Relaxed structures from a DFT study of C on O's site next to Mg on Zr's site in ZrO2 (P21/c); at a 3-fold site of O

They can include metastable forms, forms that only their symmetry keeps from distorting, and reference structures, such as a clean host or a free molecule. Many lattices were held, and may come from another functional. Learned potentials proposed many of the starting structures, and made any amorphous part.

A supercell with the defect (1 C, 1 Mg, 47 O and 23 Zr atoms, charge -2), relaxed in r2SCAN:
72
Lattice="-6.0151 5.2249 5.2704 -6.0151 -5.2249 5.2704 3.43 0 10.5114" pbc="T T T"
O -3.454 0.951 3.414
Zr -1.791 -0.212 3.757
Zr -4.685 -2.853 4.169
Zr -4.688 2.406 4.182
O -2.986 -1.712 4.477
O -1.098 1.262 5.161
O -0.6 -1.282 5.347
O -5.791 -1.278 5.385
O -5.807 3.961 5.433
O -3.907 1.631 6.045
O -3.917 -3.55 6.088
Zr -2.157 -2.406 6.342
Zr -2.228 2.766 6.507
Zr -5.224 -4.955 6.816
Zr -5.11 0.174 6.801
Zr 0.12 0.178 6.788
O -3.369 -0.922 7.07
O -6.731 -3.864 7.778
O -1.474 1.256 7.789
O -6.657 1.362 7.779
O -6.248 -1.37 8.004
O -1.025 -1.377 7.997
O -6.292 3.925 8.009
C -3.574 3.259 8.367
O -9.491 0.917 8.697
O 0.812 0.893 8.71
O -4.402 -4.383 8.762
O -4.44 0.651 8.766
Zr 2.508 -0.241 8.947
Zr -7.789 -0.24 9.047
Zr -2.614 -0.245 9.006
Zr -5.425 2.403 9.309
Zr -5.555 -2.826 9.455
O -3.76 -1.822 9.692
O -9.006 -1.663 9.854
O -7.177 1.246 10.413
O -1.972 1.221 10.387
O -6.599 -1.262 10.634
O -1.467 -1.283 10.643
O -4.755 1.842 11.181
O 0.344 1.746 11.294
O -4.796 -3.441 11.377
Zr -3.046 -2.392 11.63
Mg -3.034 2.751 11.754
Zr -5.904 0.291 11.955
Zr -0.863 0.267 12.04
O 0.846 -0.892 12.346
O -4.17 -0.798 12.271
O -4.184 4.373 12.303
O -9.548 -0.952 12.491
O -2.396 -3.873 13.048
O -7.537 1.34 13.029
O -2.366 1.346 13.084
O -6.928 -1.271 13.214
O -1.914 -1.349 13.285
O -1.845 3.931 13.355
O -5.181 0.94 13.891
Zr -3.482 -0.184 14.235
Zr -8.539 -0.177 14.255
Zr -6.513 -2.806 14.676
Zr -6.392 2.385 14.695
O -4.722 -1.681 14.967
O -4.688 3.488 14.986
O -2.845 -3.947 15.664
O -7.961 1.284 15.721
O -2.84 1.271 15.674
O -7.62 -1.293 15.881
O -5.631 1.67 16.58
Zr -3.971 -2.368 16.854
Zr -3.955 2.833 16.907
Zr -6.901 0.161 17.327
O -5.154 -0.908 17.64

A supercell with the defect (1 C, 1 Mg, 47 O and 23 Zr atoms, charge -2), relaxed in HSE06:
72
Lattice="-6.0151 5.2249 5.2704 -6.0151 -5.2249 5.2704 3.43 0 10.5114" pbc="T T T"
O -3.444 0.963 3.401
Zr -1.793 -0.213 3.756
Zr -4.68 -2.854 4.17
Zr -4.684 2.405 4.183
O -2.992 -1.7 4.49
O -1.088 1.262 5.155
O -5.802 -1.278 5.392
O -0.612 -1.28 5.355
O -5.82 3.962 5.44
O -3.905 1.622 6.034
O -3.911 -3.559 6.069
Zr -2.16 -2.404 6.338
Zr -2.243 2.769 6.517
Zr -5.221 -4.949 6.816
Zr -5.106 0.172 6.802
Zr 0.117 0.185 6.793
O -3.376 -0.937 7.083
O -6.722 -3.864 7.771
O -1.469 1.263 7.786
O -6.645 1.363 7.769
O -6.259 -1.366 8.012
O -1.038 -1.376 8.005
O -6.298 3.927 8.014
C -3.576 3.273 8.366
O -4.394 -4.36 8.737
O -4.427 0.664 8.742
O -9.484 0.931 8.681
O 0.82 0.913 8.693
Zr 2.503 -0.239 8.946
Zr -2.614 -0.251 9.004
Zr -7.798 -0.246 9.051
Zr -5.427 2.393 9.301
Zr -5.554 -2.827 9.459
O -3.775 -1.8 9.713
O -9.018 -1.652 9.87
O -7.17 1.244 10.407
O -1.945 1.207 10.375
O -6.611 -1.264 10.639
O -1.477 -1.291 10.652
O -4.757 1.826 11.161
O 0.354 1.736 11.281
O -4.784 -3.463 11.355
Zr -3.049 -2.39 11.628
Mg -3.045 2.749 11.756
Zr -5.907 0.288 11.955
Zr -0.853 0.266 12.041
O -4.186 -0.817 12.292
O -4.202 4.366 12.327
O 0.84 -0.907 12.363
O -9.553 -0.951 12.501
O -2.386 -3.875 13.04
O -7.525 1.342 13.021
O -2.352 1.338 13.079
O -6.94 -1.265 13.218
O -1.927 -1.351 13.292
O -1.854 3.937 13.367
O -5.17 0.957 13.872
Zr -8.536 -0.175 14.249
Zr -3.486 -0.184 14.23
Zr -6.51 -2.805 14.68
Zr -6.383 2.381 14.698
O -4.731 -1.663 14.988
O -4.699 3.506 15.004
O -2.834 -3.943 15.659
O -7.949 1.285 15.713
O -2.829 1.274 15.664
O -7.624 -1.288 15.881
O -5.619 1.655 16.561
Zr -3.976 -2.364 16.854
Zr -3.957 2.835 16.904
Zr -6.897 0.163 17.331
O -5.167 -0.926 17.661

A supercell with the defect (1 C, 1 Mg, 47 O and 23 Zr atoms, charge -2), relaxed in PBEsol:
72
Lattice="-6.0151 5.2249 5.2704 -6.0151 -5.2249 5.2704 3.43 0 10.5114" pbc="T T T"
O -3.446 0.954 3.413
Zr -1.788 -0.22 3.757
Zr -4.686 -2.86 4.17
Zr -4.688 2.401 4.184
O -2.99 -1.709 4.481
O -1.096 1.262 5.164
O -0.604 -1.28 5.348
O -5.795 -1.275 5.385
O -5.811 3.966 5.431
O -3.903 1.635 6.046
O -3.913 -3.553 6.08
Zr -2.154 -2.4 6.34
Zr -2.222 2.77 6.502
Zr -5.228 -4.943 6.814
Zr -5.108 0.181 6.802
Zr 0.116 0.188 6.792
O -3.373 -0.927 7.073
O -6.731 -3.861 7.779
O -1.477 1.258 7.791
O -6.654 1.363 7.778
O -6.248 -1.368 8.007
O -1.029 -1.378 7.999
O -6.287 3.926 8.007
C -3.588 3.267 8.358
O -4.392 -4.372 8.746
O -9.488 0.919 8.694
O 0.813 0.902 8.706
O -4.426 0.661 8.754
Zr 2.508 -0.243 8.949
Zr -2.607 -0.254 9.005
Zr -7.787 -0.249 9.049
Zr -5.428 2.395 9.302
Zr -0.505 2.416 9.409
Zr -5.554 -2.834 9.455
O -3.767 -1.811 9.701
O -9.008 -1.663 9.86
O -7.182 1.242 10.411
O -1.966 1.214 10.388
O -6.601 -1.267 10.636
O -1.467 -1.285 10.646
O -4.765 1.831 11.174
O 0.347 1.745 11.292
O -4.786 -3.451 11.366
Zr -3.042 -2.383 11.631
Mg -3.038 2.751 11.751
Zr -5.913 0.293 11.955
Zr -0.859 0.27 12.043
O -4.181 -0.808 12.284
O -4.196 4.371 12.32
O 0.844 -0.898 12.354
O -9.559 -0.965 12.5
O -2.395 -3.873 13.047
O -7.534 1.341 13.028
O -2.36 1.34 13.089
O -6.933 -1.27 13.213
O -1.917 -1.352 13.286
O -1.844 3.933 13.36
O -5.177 0.945 13.886
Zr -3.483 -0.192 14.236
Zr -8.529 -0.179 14.252
Zr -6.391 2.378 14.697
O -4.73 -1.674 14.976
O -4.693 3.493 14.994
O -2.846 -3.942 15.664
O -7.959 1.284 15.719
O -2.836 1.273 15.675
O -7.618 -1.288 15.878
O -5.626 1.668 16.577
Zr -3.97 -2.356 16.855
Zr -3.95 2.84 16.905
Zr -6.902 0.169 17.329
O -5.159 -0.91 17.648

A supercell with the defect (1 C, 1 Mg, 47 O and 23 Zr atoms, charge -2), relaxed in RPBE:
72
Lattice="-6.0151 5.2249 5.2704 -6.0151 -5.2249 5.2704 3.43 0 10.5114" pbc="T T T"
O -3.456 0.944 3.426
Zr -1.788 -0.217 3.758
Zr -4.687 -2.857 4.172
Zr -4.69 2.403 4.184
O -2.98 -1.722 4.466
O -1.106 1.26 5.165
O -0.588 -1.282 5.342
O -5.78 -1.277 5.382
O -5.797 3.963 5.428
O -3.923 -3.543 6.114
O -3.91 1.636 6.056
Zr -2.153 -2.403 6.346
Zr -2.216 2.766 6.506
Zr -5.231 -4.955 6.818
Zr -5.113 0.178 6.803
Zr 0.127 0.177 6.783
O -3.362 -0.907 7.057
O -6.741 -3.862 7.78
O -1.479 1.25 7.791
O -6.666 1.364 7.785
O -6.237 -1.376 8.001
O -1.011 -1.383 7.989
O -6.281 3.921 8.007
C -3.566 3.243 8.37
O -9.496 0.908 8.713
O 0.803 0.872 8.729
O -4.419 -4.417 8.796
O -4.451 0.637 8.793
Zr 2.51 -0.245 8.945
Zr -7.782 -0.243 9.047
Zr -2.612 -0.245 9.007
Zr -5.418 2.406 9.314
Zr -5.554 -2.83 9.454
O -3.742 -1.849 9.666
O -9 -1.669 9.845
O -7.189 1.245 10.418
O -1.996 1.232 10.393
O -6.587 -1.261 10.631
O -1.454 -1.276 10.637
O -4.765 1.86 11.2
O 0.333 1.761 11.306
O -4.809 -3.414 11.402
Zr -3.043 -2.388 11.631
Mg -3.023 2.754 11.739
Zr -5.904 0.296 11.953
Zr -0.866 0.273 12.04
O -4.154 -0.776 12.246
O 0.855 -0.879 12.328
O -4.164 4.391 12.274
O -9.549 -0.961 12.492
O -7.553 1.336 13.037
O -2.406 -3.869 13.054
O -2.375 1.35 13.088
O -6.916 -1.275 13.21
O -1.9 -1.351 13.282
O -1.834 3.924 13.347
O -5.189 0.925 13.905
Zr -3.477 -0.188 14.234
Zr -8.543 -0.185 14.263
Zr -6.519 -2.808 14.67
Zr -6.396 2.378 14.694
O -4.711 -1.698 14.943
O -4.675 3.467 14.963
O -2.857 -3.95 15.666
O -7.972 1.28 15.729
O -2.85 1.267 15.68
O -7.612 -1.294 15.879
O -5.64 1.683 16.596
Zr -3.97 -2.365 16.85
Zr -3.954 2.835 16.906
Zr -6.904 0.164 17.329
O -5.144 -0.892 17.621
